Computed values

At the rev-vdW-DF2 level, a 2D sheet of SnGeS2 (P21/m, monoclinic) (N = 2 layers) shows an average nearest-neighbor distance of 2.511 Å, a thickness t measured between outermost atomic centres of 19.27 Å and an average spacing between adjacent layers of 10.98 Å.

According to PBEsol, the GaAl3N4 (0 1 0) surface (Cm, monoclinic) (4.7 Å thick layer) has an average nearest-neighbor distance of 1.834 Å, a distance between the top and bottom atomic planes of the slab of 3.215 Å and a shortest interatomic contact of 1.796 Å.

According to PBEsol, the Pb5SSe2Te2 (11-20) surface (R3m, rhombohedral) (8.8 Å thick layer) has an average nearest-neighbor distance of 2.859 Å, a distance between the top and bottom atomic planes of the slab of 6.999 Å and a shortest interatomic contact of 2.736 Å.

At the PBE level, the (001) surface of Ru2GeSi (P21) (14.5 Å film) shows an average nearest-neighbor distance of 2.416 Å, a distance between the top and bottom atomic planes of the slab of 13.57 Å and a shortest interatomic contact of 2.335 Å.

According to PBEsol, the (11-20) surface of BiFeO3 (R3c) (8.2 Å film) (remark: not the ground state) has an average nearest-neighbor distance of 1.959 Å, a distance between the top and bottom atomic planes of the slab of 7.419 Å and a shortest interatomic contact of 1.792 Å.

At the PBEsol level, the CoFe (1 0 0) surface (Cmmm, orthorhombic) (8.3 Å thick layer) shows an average nearest-neighbor distance of 2.360 Å, a distance between the top and bottom atomic planes of the slab of 6.892 Å and a shortest interatomic contact of 2.335 Å.

At the PBE level, the MgScAlO4 (11-20) surface (R3m, rhombohedral) (4.9 Å thick layer) shows an average nearest-neighbor distance of 1.908 Å, a distance between the top and bottom atomic planes of the slab of 3.514 Å and a shortest interatomic contact of 1.802 Å.

According to PBEsol, the CoB4 (0 1 0) surface (Pnnm, orthorhombic) (5.3 Å thick layer) has an average nearest-neighbor distance of 1.742 Å, a distance between the top and bottom atomic planes of the slab of 4.632 Å and a shortest interatomic contact of 1.643 Å.